Q: What does derived from displacements and Berry phases for the dielectric response (r2SCAN) give for GdNdO3 (Pna21, #33)?
A: The average frequency of the IR-active modes is 152 cm⁻¹.

Task: estimate the derived from displacements and Berry phases for the dielectric response (r2SCAN+U) result for VCaO3 (Pnma, #62).
Answer: average frequency of the IR-active modes 216 cm⁻¹

Q: What does derived from displacements and Berry phases for the dielectric response (r2SCAN+U) give for TiFe2O5 (P-1, #2)?
A: The average frequency of the IR-active modes is 209 cm⁻¹.

Q: What does derived from displacements and Berry phases for the dielectric response (r2SCAN+U) give for Mn4Sr3BaO12 (R-3m, #166)?
A: The average frequency of the IR-active modes is 130 cm⁻¹.